Simulation summary

cubic Sn3MnSr4O12 (space group No. 229) | r²SCAN+U | conduction-band effective mass: 2.70 m₀
cubic Co4MnSc (space group No. 216) | DFT (r2SCAN) | 450 nm reflectance: 57 % | 550 nm reflectance: 57 % | 633 nm reflectance: 63 % | 650 nm reflectance: 64 %
C7H12Ag3N3O6S (space group P-1) | DFT (r2SCAN) | non-SOC r2SCAN band gap: 2.92 eV
tetragonal TaEuNaKO5 (space group No. 129) | DFT (r2SCAN) | magnitude of the Na quadrupole coupling constant: 1.92 MHz | highest Na NQR frequency: 0.961 MHz | V_zz at the Ta nucleus: 24.0 ×10²¹ V/m² | quadrupole asymmetry parameter for tantalum: 0.00 | magnitude of the Ta quadrupole coupling constant: 1839 MHz | highest Ta NQR frequency: 394 MHz
AcCuUS5 (space group C2/c) | r²SCAN+rVV10 | V_zz at the Cu nucleus: 0.70 ×10²¹ V/m² | quadrupole asymmetry parameter for copper: 0.41 | magnitude of the Cu quadrupole coupling constant: 3.73 MHz | highest Cu NQR frequency: 1.91 MHz | V_zz at the Ac nucleus: 37.9 ×10²¹ V/m² | quadrupole asymmetry parameter for actinium: 0.28
rhombohedral Co8HfMg3 (space group No. 160) | DFT (r2SCAN) | cell volume per atom: 13.3 Å³/atom
Ta3V2B6 (space group Cmmm) | DFT (r2SCAN) | average QTAIM charge of Ta: 1.33 e | average QTAIM charge of V: 1.04 e | average QTAIM charge of B: -1.01 e
YBi3Te6 (space group P21/m) | r²SCAN+rVV10 | average QTAIM charge of Y: 1.84 e | average QTAIM charge of Bi: 0.79 e | average QTAIM charge of Te: -0.70 e
tetragonal Co5Fe4 (space group No. 139) | DFT (r2SCAN) | formation energy: -0.14 eV per atom
hexagonal AuZr4C2Sb (space group No. 187), 121Sb Mössbauer parameters | DFT (r2SCAN) | chemical isomer shift of antimony with respect to InSb: 0.09 mm/s | eQV_zz(Sb): 10.98 mm/s | V_zz at the Sb nucleus: -25.0 ×10²¹ V/m² | quadrupole asymmetry parameter for antimony: 0.00
Rb3GaS3 (space group C2/m) | r²SCAN+rVV10 | average QTAIM charge of Rb: 0.81 e | average QTAIM charge of Ga: 1.27 e | average QTAIM charge of S: -1.23 e
rhombohedral RhLaSr3O6 (space group No. 167) | hybrid DFT (HSE06) | computed smallest direct gap: 3.81 eV | computed band gap in the presence of spin-orbit coupling: 3.75 eV
orthorhombic ZnPtYLa (space group No. 38) | DFT (r2SCAN) | 450 nm reflectance: 43 % | 550 nm reflectance: 52 % | 633 nm reflectance: 63 % | 650 nm reflectance: 64 %
tetragonal MoCs2I5Br (space group No. 107) | r²SCAN+U+rVV10 | unsigned on-site spin magnetic moment (Mo, w/ SOC): 2.29 Bohr magnetons
trigonal YCrP2O8 (space group No. 164) | hybrid DFT (HSE06) | magnitude of the largest Cr magnetic moment within atomic spheres: 2.44 Bohr magnetons
hexagonal Pb4Pu5 (space group No. 193) | DFT (r2SCAN) | first-neighbor distance r(Pu–Pb): 3.22 Å | smallest plutonium–plutonium separation d_min: 3.30 Å